Within HISS, Cu1 Rh3 Zn2(010) (Cmmm) (12.6 Å thick) is found to have a density of states N(E) averaged over approximately E_F ± 0.2 eV of 0.480 states/eV per atom.
A (100) thin film of Ir1 O3 Sr2 (thickness: approx. 7 Å, indexing: ordered cell, substitution: Co for outermost Ir) was studied in r2SCAN, where its density of states N(E) averaged over approximately E_F ± 0.2 eV equals 0.299 states/eV per atom, its electron spin polarization in an energy window around E_F equals -4.07 % and its max. atomic spin moment m_s equals 2.009 μ_B.
Within WC, Ni1 Si1 (Pmmn) is found to have a density of states N(E) averaged over approximately E_F ± 0.2 eV of 0.273 states/eV per atom and an average v_F of 5.870 10⁵ m/s.
Ag4 Ga5 Zn2(001) (C2/m) (18.9 Å thick) was studied in PBEsol, where its density of states N(E) averaged over approximately E_F ± 0.2 eV equals 0.329 states/eV per atom.
A (110) thin film of Au1 Mg1 Sb1 (thickness: approx. 11 Å, indexing: ordered cell) was studied in PBEsol, where its density of states N(E) averaged over approximately E_F ± 0.2 eV equals 0.232 states/eV per atom.
A (001) thin film of Hf1 Mo2 Nb6 (thickness: approx. 9 Å, indexing: ordered cell, substitution: V for outermost Nb) was studied in HSEsol+SOC, where its density of states N(E) averaged over approximately E_F ± 0.2 eV equals 0.791 states/eV per atom.
half-Heusler YbPdBi(110) (9.4 Å thick) was studied in BLYP, where its density of states N(E) averaged over approximately E_F ± 0.2 eV equals 0.797 states/eV per atom.
Cu1 Gd1 In1(10-10) (P-62m) (19.2 Å thick) was studied in PBEsol, where its density of states N(E) averaged over approximately E_F ± 0.2 eV equals 0.813 states/eV per atom, its electron spin polarization in an energy window around E_F equals -24.65 % and its max. atomic spin moment m_s equals 7.052 μ_B.
Ir1 La6 Sn2(10-10) (P-62m) (7.3 Å thick) was studied in r2SCAN, where its density of states N(E) averaged over approximately E_F ± 0.2 eV equals 1.095 states/eV per atom.
Within HSE12s, Co1 Si2 Ta1 Zr1(100) (I-4m2) (5.7 Å thick) is found to have a density of states N(E) averaged over approximately E_F ± 0.2 eV of 0.425 states/eV per atom, an electron spin polarization in an energy window around E_F of 6.06 % and a max. atomic spin moment m_s of 1.917 μ_B.
Within PBEsol, Al1 Mn2 Mo1(110) (Fm-3m) (6.2 Å thick) is found to have a density of states N(E) averaged over approximately E_F ± 0.2 eV of 0.894 states/eV per atom, an electron spin polarization in an energy window around E_F of -14.99 % and a max. atomic spin moment m_s of 2.104 μ_B.
Ga2 La1 Ni2 Sc1(11-20) (P-3m1) (8.5 Å thick) was studied in LDA, where its density of states N(E) averaged over approximately E_F ± 0.2 eV equals 0.963 states/eV per atom.